compound & system & theory & remark & mean energy of the majority-spin Sn p level in the conduction band (above the valence band edge) [eV] & bottom of the majority-spin Sn p level in the conduction band (above the valence band edge) [eV] & top of the majority-spin Sn p level in the conduction band (above the valence band edge) [eV] & filling of the majority-spin Sn p level in the conduction band [%] & share on Sn of the majority-spin Sn p level in the conduction band [%] \\
\hline
AlN (space group P63mc) doped with 1.3×10²¹ cm⁻³ Sn (2.78% of the Al sublattice) & periodic array of neutral dopants, at the undoped r2SCAN lattice, no spin-orbit coupling & DFT-r2SCAN & not checked against measurements & 5.40 & 5.18 & 5.59 & 0.0 & 33 \\